[r²SCAN+U] CdCrO5P [C2/c]: formation energy from the elements = -2.2 eV/atom
[r²SCAN+U] MnO24P6Ti3V2 [R3]: formation energy from the elements = -2.7 eV/atom
[r²SCAN+rVV10] Cl3RbSn [R3c]: formation energy from the elements = -1.7 eV/atom
[r²SCAN] CoFeMn2P2 [Pmc2_1]: formation energy from the elements = -0.6 eV/atom
[r²SCAN+rVV10] CsSbSnTe3 [P2_1/m]: formation energy from the elements = -0.5 eV/atom
[r²SCAN+U] Al4O9V2 [P-3c1]: formation energy from the elements = -3.1 eV/atom
[vdW-DF3-opt2] O3PdS [P2_1/m]: formation energy from the elements = -0.9 eV/atom
[r²SCAN] PbGa2O4 [Ama2]: formation energy from the elements = -1.8 eV/atom
[HSE] CaLi2O4Si [I-42m]: formation energy from the elements = -2.8 eV/atom
[r²SCAN+U] CMnO3 [P2/c]: formation energy from the elements = -1.8 eV/atom; vs lab value: CMnO3 (R-3c): formation enthalpy = -212 kcal/mol, or -1.84 eV/atom (298 K, precipitated)
[r²SCAN] B4Ti3 [Immm]: formation energy from the elements = -1.0 eV/atom
[r²SCAN] GeNaO5Sb [C2/c]: formation energy from the elements = -1.8 eV/atom